Calculated properties

r2SCAN on HSE06 geometries gives a Ni substitutional on Ge in rutile GeO2 (charge -1, spin 1/2, about D2h symmetry, nucleus: Ge with 6 O at 1.85 to 1.92 Å, 2.84 Å from the atom with the most spin, mean of 2 alike) an e²qQ/h of ⁷³Ge of -19.8 MHz and a site spin magnetisation (Voronoi-cell integration) of 0.000 electrons.